DFT results

FeLaBN (space group P4/nmm, no. 129) by r²SCAN → ρλ figure of merit along the worst transport axis 68.8 ×10⁻¹⁶ Ω m²
Ir₄Dy₅Si₁₀ (space group P4/mbm, no. 127) by r²SCAN → ρλ figure of merit along the worst transport axis 44.9 ×10⁻¹⁶ Ω m²
RuVSc (space group Cmcm, no. 63) by r²SCAN → ρλ figure of merit along the worst transport axis 29.7 ×10⁻¹⁶ Ω m²
Al₅Ir₄Nb (space group P4/mmm, no. 123) by r²SCAN → ρλ figure of merit along the worst transport axis 25.2 ×10⁻¹⁶ Ω m²
Mg4IrAg3 (space group P4/mmm) by r²SCAN → ρλ figure of merit along the worst transport axis 17.4 ×10⁻¹⁶ Ω m²
AgZr₆As₂ (space group P6̄2m, no. 189) by r²SCAN → ρλ figure of merit along the worst transport axis 35.5 ×10⁻¹⁶ Ω m²
BaSr2LaSe4 (space group P2/m) by r2SCAN+rVV10 → ρλ figure of merit along the worst transport axis 39.2 ×10⁻¹⁶ Ω m²
RhLaSr₂O₆ (space group P2₁/c, no. 14) by r²SCAN → ρλ figure of merit along the worst transport axis 82.8 ×10⁻¹⁶ Ω m², spin polarization of the current -100 %
ordered Hf₀.₅Zr₀.₅Ga₃ (space group P4/mmm, no. 123) by r²SCAN → ρλ figure of merit along the worst transport axis 9.38 ×10⁻¹⁶ Ω m²
Sn₆PtSr₂ (space group P3̄m1, no. 164) by r²SCAN → ρλ figure of merit along the worst transport axis 27.9 ×10⁻¹⁶ Ω m²
Ga₃AuHf₃ (space group C2/m, no. 12) by r²SCAN → ρλ figure of merit along the worst transport axis 24.2 ×10⁻¹⁶ Ω m²
SrPtIn3 (space group Pnma) by r²SCAN → ρλ figure of merit along the worst transport axis 55.0 ×10⁻¹⁶ Ω m²
V₅Si₃B (space group P6₃/mcm, no. 193) by r²SCAN → ρλ figure of merit along the worst transport axis 17.8 ×10⁻¹⁶ Ω m²
Ga₂Pt₈Ge (space group C2/m, no. 12) by r²SCAN → ρλ figure of merit along the worst transport axis 27.9 ×10⁻¹⁶ Ω m²
Y2RhPt3Ge4 (space group P-4m2) by r²SCAN → ρλ figure of merit along the worst transport axis 16.4 ×10⁻¹⁶ Ω m²
Sc5ZnIn4 (space group P4/mmm) by r²SCAN → ρλ figure of merit along the worst transport axis 128 ×10⁻¹⁶ Ω m²